DFT results

| formula | space group | case | functional | remark | formation energy [eV/atom] | experiment |
|---|---|---|---|---|---|---|
| trigonal Cr2Fe | P-3m1 | - | PBEsol | - | 0.11 | - |
| Sc5GeTe4 | I4/m | - | PBEsol | - | -1.15 | - |
| orthorhombic AlB3N4 | Amm2 | - | MS2 | doubtful: it includes the strain energy of another functional's geometry | -0.98 | - |
| rhombohedral MgTiCl6 | R-3 | - | HSE06 | - | -1.73 | - |
| hexagonal carborundum | P6_3/mmc | - | RPA@r2SCAN | - | 0.24 | SiC (cubic, beta, F-43m): formation enthalpy = -65.3 kJ/mol (298.15 K) |
| hexagonal RbBeP | P6_3/mmc | - | revTPSS | - | -0.39 | - |
| monoclinic Mo3Se2S2 | C2/m | - | PET-OMat-S (machine-learned potential) | - | -0.53 | - |
| NbReS3Se | P3m1 | - | rVV10 | - | -0.61 | - |
| Mg2PbGeO4 | Cm | - | LDA | doubtful: it includes the strain energy of another functional's geometry | -2.03 | - |
| monoclinic V2MoSeTe5 | Cm | - | rVV10 | - | -0.25 | - |
| Mg2PbHg4Se7 | R3m | - | PBEsol | - | -0.48 | - |
| tetragonal Sc3Pd2Ag | P4/mmm | - | r²SCAN | - | -0.72 | - |
| hexagonal silver hydrogen difluoride | P6_3/mmc | - | HSE06 | - | -1.41 | - |
| Li2MgSn | F-43m | - | HSE06 | - | -0.40 | - |
| trigonal Sb3Al5N7P | P3m1 | - | PET-OMAD-S (machine-learned potential) | - | -0.54 | - |
| tetragonal copper selenophosphate | I-42m | - | r²SCAN | - | -0.21 | - |
| orthorhombic FePd2PtNi4 | Pmmm | - | r²SCAN | - | -0.07 | - |
| Sc5Mn4Cu | P4/mmm | - | PBEsol | - | 0.05 | - |
| monoclinic Pd5Si2 | C2/c | - | optPBE-vdW | - | -0.53 | - |
| hexagonal Ag6ZnGa | P-6m2 | - | PET-OMAD-S (machine-learned potential) | - | -0.04 | - |
| orthorhombic ordered YSi0.5Ge0.5 | Amm2 | - | MACE-MPA-0 (machine-learned potential) | - | -0.87 | - |
| tetragonal URhP2 | P4/nmm | - | PET-OMat-S (machine-learned potential) | - | -0.83 | - |
| CdMg2ZnS4 | P3m1 | P3m1 order with 10% unlike pairs | BLYP | doubtful: it includes the strain energy of another functional's geometry | -1.18 | - |
| tetragonal V2MoSi2 | P4/mbm | - | PBEsol | - | -0.49 | - |